Calculated properties

- amorphous InGaZnO4 (cooled at 270 K/ps), O atom (bonded to 1 In, 2 Ga and 1 Zn at 1.91 to 2.20 Å), defect-free, quenched sample 1: LAK on r2SCAN geometries (remark: such values missed their lab check; a learned potential made the glass) quadrupole coupling C_Q of ¹⁷O 0.89 MHz